Calculated properties

When tetragonal Pd3TaZn2 [P4/mmm, tetragonal] is calculated with r2SCAN meta-GGA, the elastic stiffness C11 is 286 GPa, the elastic stiffness C12 is 107 GPa, the elastic stiffness C13 is 155 GPa, the elastic stiffness C33 is 214 GPa, the elastic stiffness C44 is 101 GPa and the elastic stiffness C66 is 53.7 GPa.